Computed values

r2SCAN meta-GGA predicts that ordered CdTe₀.₂Se₀.₈(10-11) [P3m1, No. 156] (remark: perhaps lowered by a distortion) has a surface energy γ of 0.37 J m-2.

r2SCAN meta-GGA gives the (102) surface of MnCo2Ga3 [P4/mmm] a surface energy γ of 1.58 J m-2.

r2SCAN meta-GGA gives the (0001) surface of ScTaN2 [P63/mmc] a surface energy γ of 3.19 J m-2.

r2SCAN+rVV10 predicts that ordered Cd₀.₈Zn₀.₂S(132) [I-4, No. 82] has a surface energy γ of 0.60 J m-2.

r2SCAN meta-GGA gives the (110) surface of NbP [I41md] a surface energy γ of 2.30 J m-2.

r2SCAN meta-GGA predicts that Rb₂LiMnH₆(21-30) [P-3m1, No. 164] has a surface energy γ of 0.32 J m-2.

r2SCAN meta-GGA predicts that the (211) surface of MnCu7 [Fm-3m] has a surface energy γ of 1.70 J m-2.

r2SCAN+rVV10 gives Fe(C₄H₈O₂)Cl₂·2H₂O(100) [P2₁/c, No. 14] a surface energy γ of 0.22 J m-2.

r2SCAN meta-GGA gives Te₂SeO₇(120) [Pmn2₁, No. 31] a surface energy γ of 0.30 J m-2.

r2SCAN meta-GGA predicts that Sm₂WN₄(001) [Fddd, No. 70] has a surface energy γ of 1.23 J m-2.

r2SCAN meta-GGA predicts that Mn₂Ga₃(100) [P4/m, No. 83] has a surface energy γ of 1.13 J m-2.

r2SCAN meta-GGA predicts that PtSi₃P₂(101) [P1, No. 1] (remark: may be polar) has a surface energy γ of 1.46 J m-2.

r2SCAN meta-GGA predicts that BaRh₃Sn₂(30-31) [P6/mmm, No. 191] has a surface energy γ of 1.20 J m-2.

r2SCAN+rVV10 predicts that the (010) surface of PbS [Cmcm] has a surface energy γ of 0.25 J m-2.

r2SCAN meta-GGA predicts that Nb₃GaSi(120) [Cmmm, No. 65] has a surface energy γ of 2.48 J m-2.

r2SCAN meta-GGA predicts that the (211) surface of HfNi5 [F-43m] has a surface energy γ of 2.48 J m-2.

r2SCAN meta-GGA gives CaAgAs(11-21) [P-62m, No. 189] a surface energy γ of 0.83 J m-2.

r2SCAN meta-GGA predicts that Y₃Ni₃Ga₈(001) [Immm, No. 71] (without spin polarization) has a surface energy γ of 1.26 J m-2.

r2SCAN meta-GGA gives SrMgF₄(010) [Cmc2₁, No. 36] a surface energy γ of 0.46 J m-2.

r2SCAN+U gives MnCr₂O₄(100) [Fd-3m, No. 227] a surface energy γ of 1.52 J m-2.

r2SCAN meta-GGA predicts that Pb₈Te(411) [I4/mmm, No. 139] has a surface energy γ of 0.25 J m-2.

r2SCAN meta-GGA gives Sc₃Co₂Si₃(010) [Cmcm, No. 63] a surface energy γ of 1.36 J m-2.

r2SCAN meta-GGA gives MoRu₇(10-12) [P-6m2, No. 187] a surface energy γ of 3.17 J m-2.

r2SCAN meta-GGA gives BaCaGe(001) [Pnma, No. 62] a surface energy γ of 0.61 J m-2.

r2SCAN meta-GGA predicts that half-Heusler TiFeSb(111) has a surface energy γ of 1.65 J m-2.

r2SCAN meta-GGA predicts that Hf₂CoAs(100) [P2₁/m, No. 11] has a surface energy γ of 1.62 J m-2.

r2SCAN meta-GGA gives beta-K₂AgF₄(10-2) a surface energy γ of 0.20 J m-2.

r2SCAN meta-GGA gives LiCN(011) [Pnma, No. 62] a surface energy γ of 0.16 J m-2.

r2SCAN meta-GGA predicts that the (110) surface of Ca₂BiO₂(AsO₄) [Cmc2₁, No. 36] has a surface energy γ of 0.68 J m-2.

r2SCAN+rVV10 gives Ga₂SiTe(110) [I-42d, No. 122] a surface energy γ of 0.81 J m-2.

r2SCAN+rVV10 gives ordered Sn₀.₂₅Ge₀.₇₅Te(210) [Pm-3m, No. 221] a surface energy γ of 0.37 J m-2.

r2SCAN meta-GGA gives ScRuSi(11-21) [P-62m, No. 189] a surface energy γ of 2.06 J m-2.